First-principles data

Se<sub>4</sub>Te<sub>2</sub>Ti<sub>3</sub> (P-6m2, #187) | HSE06+D3(BJ) | N(E) within ~0.2 eV of E<sub>F</sub>: 0.172 states/eV per atom
O<sub>4</sub>PdTc (P2<sub>1</sub>/c, #14), under biaxial strain of +1.5% in the (001) plane | r²SCAN | atomic volume: 11.1 Å³ per atom
Al<sub>5</sub>AsN<sub>3</sub>P (R3m, #160) | LDA | N(E) within ~0.2 eV of E<sub>F</sub>: 0.132 states/eV per atom
Cu<sub>5</sub>Ta (P-62m, #189) | GGA-PBEsol | N(E) within ~0.2 eV of E<sub>F</sub>: 0.436 states/eV per atom
Ag<sub>2</sub>Co<sub>2</sub>O<sub>6</sub>Te (C2/m, #12) | GGA-PBEsol | N(E) within ~0.4 eV of E<sub>F</sub>: 0.542 states/eV per atom | spin polarization near the Fermi level: -67.72 % | maximum spin magnetic moment on a single atom: 2.539 Bohr magnetons
Ca8Ir (Fm-3m) | HSE (remark: doubtful) | N(E) within ~0.2 eV of E<sub>F</sub>: 0.568 states/eV per atom
EuCuSF (P4/nmm) | r²SCAN | calculated band gap: 0.40 eV
CdCl<sub>4</sub>Na<sub>2</sub> (C2/m, #12) | GGA-PBEsol | effective mass of electrons: 0.38 mₑ
Ag<sub>2</sub>Au<sub>3</sub>MgSc (C2, #5) | GGA-PBEsol | atomic volume: 18.0 Å³ per atom
In<sub>5</sub>Ni<sub>2</sub>Zr (I4/mmm, #139) | PBEsol+DMFT | largest long-lived d-shell local moment in the paramagnetic state: 0.033 Bohr magnetons | max. instantaneous d moment: 0.931 Bohr magnetons | quasiparticle mass enhancement: 1.122
C5H10CdN4O4S2 (P212121), at 2 GPa | HSE06+D3(BJ) | effective mass of electrons: 3.10 mₑ
ordered Si<sub>0.5</sub>Ge<sub>0.3</sub>Sn<sub>0.2</sub> (Cm, #8), +1.5% strain along the [001] axis, no transverse cell relaxation | r²SCAN | avg. NN distance r<sub>NN</sub>: 2.438 Å | smallest first-neighbour distance of tin: 2.592 Å | distance from Sn to its farthest first-shell neighbor: 2.645 Å